[r²SCAN+rVV10, for the best-conducting or the mean polarisation] BaPd2As2 [P4/mmm]: energy of the lowest plasmon for the best-conducting or the mean polarisation = 12.53 eV
[DFT-r2SCAN] RuSi₃As₃ [Cm]: highest vibration at Γ, without the longitudinal shift = 400 cm⁻¹, lowest optical vibration = 142 cm⁻¹, root-mean-square frequency of the vibrations = 251 cm⁻¹
[DFT-r2SCAN] CsCuO [Cmcm]: change of the mean refractive index with pressure = 43.23 10⁻³ per GPa, largest stress-optic coefficient = 87.45 per TPa, largest acousto-optic figure of merit for longitudinal sound = 404.51 10⁻¹⁵ s³/kg
[DFT-HSE06] K₂AgSb [Cmcm]: net magnetic moment = 0.0 μB per atom
[DFT-r2SCAN] Bi2SnS4 [R-3m]: electronic permittivity = 13.04, lowest optical vibration = 29 cm⁻¹, highest vibration at Γ, with the longitudinal shift = 258 cm⁻¹
[DFT-r2SCAN] PrTiN₂ [Pmmn] (remark: 4f moments left out): net magnetic moment = 0.0 μB per atom
[AMSET without the carriers' screening of phonons (r²SCAN's bands fitted to HSE06's, with spin-orbit coupling)] SnGeTe₂ [R3m], temperature: 600, bands: hse06, carriers: holes, doping: 19: share of polar phonons in the pure crystal's scattering of holes at 600 K = 73 %, rate at which polar phonons scatter holes in the pure crystal at 600 K = 42.3 per ps, conductivity with 10¹⁹ holes per cm³ at 600 K by AMSET = 221 S/cm, Seebeck coefficient with 10¹⁹ holes per cm³ at 600 K by AMSET = 288 μV/K
[r²SCAN+D4] PtS [P42/mmc]: mean electron effective mass = 0.94 electron masses
[r²SCAN+rVV10 with independent particles and r²SCAN+rVV10's gap, where absorption reaches 1 per μm] Ag2CeBr6 [P-31m]: photon energy at which absorption reaches 1 per μm = 0.77 eV
[DFT-r2SCAN] RuP8 [C2/m]: density = 3.62 g/cm³, cohesive energy = 3.93 eV/atom
[DFT-r2SCAN] SbSeI [C2/m]: theoretical least direct gap = 1.56 eV
[DFT-r2SCAN] CaAuP [P6₃/mmc]: density = 7.13 g/cm³, cohesive energy = 3.98 eV/atom, states at Fermi level = 0.05 per eV per atom
[PET-OMAD, harmonic, on a structure that the potential relaxed and DFT didn't] Ti₄SnC₃ [R3̄m]: lowest optical phonon at Γ (negative if imaginary) by a learned potential = 76 cm⁻¹, highest phonon at Γ without the LO shift by a learned potential = 664 cm⁻¹, lowest phonon among the waves that double the cell (negative if imaginary) by a learned potential = 43 cm⁻¹, most imaginary phonon (negative, or 0 if there is none) by a learned potential = 0 cm⁻¹, top of the phonon spectrum by a learned potential = 680 cm⁻¹, mean phonon frequency by a learned potential = 374 cm⁻¹
[r²SCAN+rVV10] Li₂RaBi₂ [P4/nmm]: volume = 29 Å³ per atom
[DFT-r2SCAN] ZrPdSi [Pnma]: volume = 16 Å³ per atom
[LAK] NaCaAgO₂ [I4mm]: volume = 15 Å³ per atom
[DFT-HSE06] PbThF₆ [P6̄m2]: theoretical least direct gap = 5.81 eV
[r²SCAN, from the Fermi surface] YZrCo₂Ge₄ [Immm]: mean plasma frequency = 2.96 eV
[DFT-r2SCAN] Nb9S [Amm2]: formation energy = -0.2 eV per atom
[r²SCAN+rVV10] KHf₃Bi₅ [P6/mmm]: volume = 32 Å³ per atom
[DFT-r2SCAN] AgLuS₂ [I4₁md]: electronic permittivity = 7.08
[r²SCAN+rVV10] AgBrCl₆ [R3̄]: density = 3.40 g/cm³, energy above competing phases = 218 meV/atom, cohesive energy = 1.67 eV/atom
[r²SCAN+rVV10] Rh₃Ga₂Pb [P6/mmm]: formation energy = -0.4 eV per atom
[Boltzmann equation in PET-MAD, on a structure that the potential relaxed and DFT didn't] Sc2WN4 [Fd-3m], temperature: 300, grain: 50: mean lattice thermal conductivity at 300 K by the Boltzmann equation in a learned potential = 25.67 W/(m K), lattice thermal conductivity in its best direction at 300 K by the Boltzmann equation in a learned potential = 25.67 W/(m K), lattice thermal conductivity in its worst direction at 300 K by the Boltzmann equation in a learned potential = 25.67 W/(m K), ratio of the best direction's lattice thermal conductivity to the worst's at 300 K by the Boltzmann equation in a learned potential = 1.00, mean lattice thermal conductivity with one isotope of each element at 300 K by the Boltzmann equation in a learned potential = 25.88 W/(m K), mean width of the phonons, as a share of their frequency, at 300 K by the Boltzmann equation in a learned potential = 1.3 %